Simulation summary

| crystal | space group | case | method | remark | result |
|---|---|---|---|---|---|
| MgZn2-type Na2Ba | - | neutral sodium vacancy defect (site 1 of 2), 36-atom cell, Ba-rich | PET-OMAD-S (machine-learned potential) | - | E_f 0.5 eV |
| rock-salt SrPo | - | (1 1 0)-oriented surface, 11.9 Å film | mTASK | - | computed VBM–CBM gap 3.0 eV |
| Pb4SeS2 | C2/m | - | HISS | - | average DOS within approximately ±0.4 eV of the Fermi level 0.279 states/eV per atom |
| LaIrSn3 | - | (100) surface slab, about 10 Å thick (on the ordered crystal's own axes) | r²SCAN | - | computed VBM–CBM gap 0.0 eV |
| SrCa2Cu9 | C2/m | - | r2SCAN+D3(BJ) | - | V/N 16 Å3/atom |
| Ca3CuIn3Si2 | P-62m | (10-10)-oriented surface, 6.2 Å film | r2SCAN+D3(BJ) | doubtful: it includes the strain energy of another functional's geometry | specific surface energy 1.2 J/m² |
| Ba2SiSe4 | Ama2 | B substituting for Si, 1 in 4 | PBEsol+D3(BJ) | - | total spin moment per cell 1 μB; max. atomic spin moment m_s 0.134 μB |
| V5IrGa2 | I4/mmm | - | r2SCAN+rVV10 | doubtful: it includes the strain energy of another functional's geometry | formation enthalpy -0.3 eV atom⁻¹ |